First-principles data

Calculations on a neutral H interstitial in MgAgF4 [P21/c] (24-atom cell) with DFT-HSE06 yield a D(E) averaged from about 0.4 eV below to about 0.4 eV above E_F of 0.204 states/eV per atom.
Calculations on La3Pt4Ga4 [Immm] with DFT-r2SCAN yield a cell volume per atom of 21.4 Å^3/atom.
With DFT-PBEsol, we obtain for CrRu5Al4 [P4/mmm] a D(E) averaged from about 0.2 eV below to about 0.2 eV above E_F of 0.742 states/eV per atom, a spin polarisation in the vicinity of the Fermi level of 18.29 %, a G_Hill of 121.7 GPa, a polycrystalline Young's modulus (Hill) of 310.6 GPa, an elastic constant C11 of 363.6 GPa and an elastic constant C12 of 162.3 GPa.
With DD-RSH-CAM, we obtain for a Ga_B center in tetragonal Al2BAs3 [I-4m2] (substitution level 1/5) a calculated widest gap in the density of states around E_F of 1.713 eV and a calculated HOMO-LUMO energy gap ΔE_HL of 1.713 eV.
Calculations on the (11-20) surface of CsSnSb [P63mc] (6.7 Å film) with DFT-PBEsol yield a conduction band minimum below the vacuum level of 2.36 eV.
With DFT-PBEsol, we obtain for a Bi_Ni center in B2 MnNi (doped with 6.25% bismuth) a D(E) averaged from about 0.4 eV below to about 0.4 eV above E_F of 0.851 states/eV per atom, a spin polarisation in the vicinity of the Fermi level of -42.45 %, a total spin moment per cell of 66.11 μB and a highest spin moment of any atom of 3.416 μB.
With MACE-MPA-0 (machine-learned potential), we obtain for a neutral v_Au center (site 1 of 5) in monoclinic Au5Sr4Ge3 [Cm] (36-atom supercell, elemental reference states) a formation energy of 1.17 eV.
With DFT (LDA), we obtain for tetragonal Cu4Au [I4/m] a D(E) averaged from about 0.2 eV below to about 0.2 eV above E_F of 0.284 states/eV per atom.
Calculations on hexagonal RhSr3N3 [P63/m] with HSEsol yield a D(E) averaged from about 0.4 eV below to about 0.4 eV above E_F of 0.280 states/eV per atom.
With DFT-r2SCAN, we obtain for a Cl_S center in tetragonal GaCu2AgS4 [I-42m] (substitution level 1/16) a cell parameter a of 5.473 Å, a cell length c of 10.41 Å, an average distance from the dopant site to its 4 nearest neighbors of 2.609 Å and a per-atom volume change ΔV/V_0 of 1.336 %.
Calculations on monoclinic Au7Pd2Ca3(100) [C2/m] (slab thickness = 13.5 Å) with DFT-PBEsol yield a surface energy σ of 1.06 J m⁻².
Calculations on monoclinic Cr2CaO6 [C2/m] with BLYP (remark: doubtful: it includes the strain energy of another functional's geometry) yield an E_form of -2.28 eV atom⁻¹.
With r2SCAN+rVV10, we obtain for tetragonal RuMoV [P4/nmm] a D(E) averaged from about 0.4 eV below to about 0.4 eV above E_F of 0.695 states/eV per atom.
With sX-LDA, we obtain for tetragonal Zn4BeS5 [I-4m2] a calculated min. direct gap of 3.547 eV and a m_h* (harmonic average over directions) of 0.440 m0.
Calculations on a neutral O_i center in cubic Au4SrSb [F-43m] (24-atom supercell, elemental reference states) with DFT-r2SCAN (remark: doubtful) yield a formation energy of -1.44 eV.
Calculations on orthorhombic Ga5NiSc6 [Cmmm] with DFT (LDA) (remark: doubtful: it includes the strain energy of another functional's geometry) yield an E_form of -0.63 eV atom⁻¹.
With MACE-MPA-0+D3(BJ) (machine-learned potential), we obtain for SnWMoS6 [Cm] a G_Hill of 31.95 GPa, a polycrystalline Young's modulus (Hill) of 78.86 GPa and a Poisson's ratio (Hill) of 0.234.
With DFT-PBEsol, we obtain for rhombohedral AgAuPt2Sc4 [R-3m] a D(E) averaged from about 0.2 eV below to about 0.2 eV above E_F of 0.725 states/eV per atom, a G_Hill of 36.80 GPa, a polycrystalline Young's modulus (Hill) of 100.7 GPa, an elastic constant C11 of 184.5 GPa, an elastic constant C12 of 102.8 GPa and an elastic constant C13 of 96.48 GPa.
Calculations on a neutral v_Yb center in spinel MnYb2S4 (28 atoms/cell) with DFT (LDA) (remark: 4f moments left out) yield a D(E) averaged from about 0.4 eV below to about 0.4 eV above E_F of 0.334 states/eV per atom, a spin polarisation in the vicinity of the Fermi level of 98.42 %, a total spin moment per cell of 17 μB and a highest spin moment of any atom of 3.886 μB.
With HSE03, we obtain for orthorhombic Sn2AuNi [Pmmn] a calculated bandgap of 0.00 eV.
With HISS, we obtain for hexagonal PtTi3C2 [P63/mmc] a D(E) averaged from about 0.4 eV below to about 0.4 eV above E_F of 0.351 states/eV per atom.
With r2SCAN+rVV10, we obtain for a Mg_Co center (site 1 of 2) in rhombohedral Co2Ca3O6 [R-3c] (substitution level 1/8) a total spin moment per cell of 13 μB and a highest spin moment of any atom of 2.945 μB.
Calculations on V4Pd3AuNi16 [P-43m] with DFT-r2SCAN yield a density of 9.827 g/cm^3, an average nearest-neighbor distance of 2.435 Å, a cell parameter a of 6.545 Å, an average nearest-neighbor distance around Pd (CN = 16) of 2.738 Å and an average nearest-neighbor distance around Au (CN = 16) of 2.762 Å.
Calculations on a neutral Ta_As center (8-fold site) in monoclinic TaAs2 [C2/m] (Ta-rich limit, 36-atom supercell) with MS0 (remark: doubtful: it includes the strain energy of another functional's geometry) yield a formation energy of 2.59 eV.
Calculations on the (101) surface of Tl2SeI4 [I4/mmm] (11.7 Å film) with HISS yield a conduction band minimum below the vacuum level of 3.61 eV.
Calculations on an In_Pd center (site 2 of 4) in tetragonal Pd9Y2Te [P4/mmm] (substitution level 1/36) with PET-OMat-S (machine-learned potential) yield a substitutional energy of -0.01 eV.
With CAM-B3LYP, we obtain for a neutral v_F center in trigonal GaFeRbF6 [P312] (27 atoms/cell) a calculated widest gap in the density of states around E_F of 3.097 eV, a calculated HOMO-LUMO energy gap ΔE_HL of 2.659 eV, a total spin moment per cell of 11 μB and a highest spin moment of any atom of 3.530 μB.
With HISS, we obtain for tetragonal Cu4Ni(101) [I4/mmm] (slab thickness = 9.9 Å) (remark: doubtful: it includes the strain energy of another functional's geometry) a surface energy σ of 1.74 J m⁻².
Calculations on rhombohedral Rh2BaSb(11-20) [R-3m] (slab thickness = 6.7 Å) with v2-sregTM yield a WF of 3.49 eV.
With DFT-r2SCAN, we obtain for a Ga_Sn center in tetragonal SnTl2MgTe4 [I-42m] (substitution level 1/4) a substitutional energy of 0.29 eV.
Calculations on a neutral As-on-Al antisite in In5AlAs6 [P-1] (48-atom cell) with DFT (LDA) yield a D(E) averaged from about 0.4 eV below to about 0.4 eV above E_F of 0.493 states/eV per atom.
With r2SCAN+rVV10, we obtain for a neutral Fe_Bi center in rhombohedral AlFeBi2O6 [R-3] (40-atom supercell, elemental reference states) (remark: not the ground state) a formation energy of 0.59 eV.